Calculated properties

Crystal; Symmetry; Theory; Result
Sc4Fe2Ga5; P2/m, monoclinic; r2SCAN; "mean atoms-in-molecules (AIM) charge on Sc 1.44 e; mean atoms-in-molecules (AIM) charge on Fe -0.94 e; mean atoms-in-molecules (AIM) charge on Ga -0.77 e"
Rb2PdSb2; Cmcm, orthorhombic; r²SCAN+rVV10; "principal EFG component V_zz at the Sb site 22.8 ×10²¹ V/m²; η_Q(Sb) 0.06; magnitude of e²qQ/h at the Sb site 300 MHz; highest ν_NQR(Sb) 89.9 MHz"